DFT results

According to r2SCAN, the (010) surface of NiSi2P3 in Imm2 (ending in SiP over NiP) has a work function of 5.60 eV.
According to HSE06, the P–vacancy complex (P$_{Te}$–Va$_{Cd}$) in cadmium telluride (remark: the host may rearrange around P_Te–v_Cd(+1); P_Te–v_Cd can rearrange into a lower defect) has a metastable transition level above valence band (+2/+1) of 0.25 eV and a metastable transition level below conduction band (+2/+1) of 1.27 eV.